- monoclinic ZrGeO$_{4}$ [C2/m]: SevenNet-0+D3(BJ) (machine-learned potential) lowest optical phonon frequency at Γ (imaginary shown as negative) 84.00 cm-1
- rhombohedral Mg$_{3}$Al$_{2}$S$_{6}$ [R3]: DFT (PBEsol) lowest optical phonon frequency at Γ (imaginary shown as negative) 76.83 cm-1, average ε$_{∞}$ 4.388, direction-averaged n(0) 2.095, refractive index difference n$_{e}$ − n$_{o}$ 0.017
- tetragonal Ca$_{3}$HfSnO$_{7}$ [I4mm]: MACE-MPA-0 (machine-learned potential) lowest optical phonon frequency at Γ (imaginary shown as negative) -137.3 cm-1
- tetragonal VPd$_{5}$As [P4/mmm]: DFT (PBEsol) lowest optical phonon frequency at Γ (imaginary shown as negative) 99.20 cm-1
- monoclinic Fe$_{3}$CoPt$_{2}$ [C2/m]: DFT (PBEsol) lowest optical phonon frequency at Γ (imaginary shown as negative) 92.98 cm-1
- trigonal Mn$_{4}$Ga$_{2}$GeC [P-3m1]: SevenNet-l3i5 (machine-learned potential) lowest optical phonon frequency at Γ (imaginary shown as negative) 67.33 cm-1
- Mg3CoAu2 [P4/mmm]: DFT (PBEsol) lowest optical phonon frequency at Γ (imaginary shown as negative) 60.99 cm-1
- tetragonal MnRu$_{5}$Ga$_{4}$ [P4/mmm]: r2SCAN meta-GGA lowest optical phonon frequency at Γ (imaginary shown as negative) 74.28 cm-1